Simulation summary

compound, space group, system, method, result
CuS2, R-3m, "(11-20) surface, 12.7 Å film", HISS, work function 5.67 eV
scandium nickel phosphide (Sc₂Ni₁₂P₇), P-6, "Ta atom occupying a Sc lattice site (Ta_Sc) (15-fold site), 1 of 4 replaced", r2SCAN meta-GGA, density of states within about 0.4 eV of the Fermi level 0.487 states/eV per atom